DFT results

According to DFT (r2SCAN), Fe$_{2}$O$_{5}$ (C2/m) (using the Ru$_{2}$O$_{5}$ cell parameters) has a density of states within about 0.2 eV of the Fermi energy of 0.319 states/eV per atom, a spin polarization ratio near the Fermi energy of -7.50 % and a largest atomic spin magnetic moment of 2.758 μB.

At the DFT (PBEsol) level, rock-salt InN (Fm-3m) (+1% strain applied along the [111] axis) shows a density of states within about 0.2 eV of the Fermi energy of 0.026 states/eV per atom, a strain energy per atom of 1.176 meV per atom and a σ$_{uniaxial}$ (tensile > 0) of 3.013 GPa.

According to evGW0@PBEsol, HgGaBr$_{4}$ (P-1) (P = 4.5 GPa) has a calculated minimum direct band gap of 4.024 eV.

According to DFT (r2SCAN), KAgSe (Cmcm) has a density ρ of 4.266 g/cm3, a mean NN distance of 2.780 Å, a lattice constant a of 6.561 Å, a b of 8.341 Å, a cell parameter along the c axis of 6.428 Å and a ⟨d$_{NN}$⟩ (Ag site, 2-fold coordination) of 2.486 Å. As measured, KAgSe (PbFCl type, P4/nmm) has a density of 4.84 g/cm³ (X-ray density, X-ray diffraction).

At the DFT (PBEsol) level, Ti2RhPtAl2 (P-6m2) shows a lattice constant a of 4.412 Å, a cell parameter along the c axis of 5.223 Å, a density ρ of 8.445 g/cm3 and a mean NN distance of 2.543 Å.

At the DFT (PBEsol) level, HfNb$_{2}$Ru$_{3}$N$_{6}$ (P312) shows a calculated E$_{g}$ of 0.0 eV.

According to hybrid DFT (HSE06), CrTiSi$_{3}$C$_{5}$ (P3m1) (under biaxial strain of +0.5% in the (0001) plane) has a net spin moment of 0.2 μ_B/atom.

At the QSGW level, ScSnTe3 (P-31m) shows a calculated minimum direct band gap of 1.516 eV.

According to PET-OMAD-S+D3(BJ) (machine-learned potential), GaAl$_{2}$P$_{2}$Sb (Imm2) has a VRH shear modulus G of 33.53 GPa, a Hill-averaged Young's modulus of 87.18 GPa, a VRH Poisson's ratio of 0.300, a Vickers hardness H$_{V}$ from an empirical formula of 5.063 GPa, a longitudinal acoustic velocity (polycrystalline average) of 5.538 km/s and an aggregate shear-wave velocity V$_{S}$ of 2.960 km/s.

At the DFT (r2SCAN) level, GaAlP$_{2}$ (P2/m) shows a minimum optical phonon frequency ω$_{min}$ at the Γ point (imaginary modes negative) of 81.80 1/cm, a mean phonon thermal conductivity κ$_{ph}$ at a temperature of 300 K of 36.49 W/(m·K) and an average lattice thermal conductivity of the isotopically pure crystal at 300 K of 37.34 W/(m·K).

According to PET-MAD-S 1.6 (machine-learned potential), Ba$_{2}$AgAs (R-3m) has a minimum optical phonon frequency ω$_{min}$ at the Γ point (imaginary modes negative) of 61.06 1/cm.

At the DFT (PBEsol) level, BaAgAl$_{3}$ (I4mm) (using the BaAgGa$_{3}$ cell parameters) shows a mean NN distance of 2.775 Å and an average first-shell bond length around the Al site of 2.682 Å.